DFT results

crystal, symmetry, functional, remark, hole effective mass (harmonic mean over directions) [m₀]
KRbTiF4Cl2, Cm, PBEsol, doubtful, 5.284
SrCaSb2O4Cl2, "Amm2, no. 38", r²SCAN, -, 2.411
V2RuNiSn2 intermetallic, "I-42d, no. 122", r²SCAN, -, 0.569
PbCd3S2Te2, "P3m1, no. 156", TASK, -, 0.413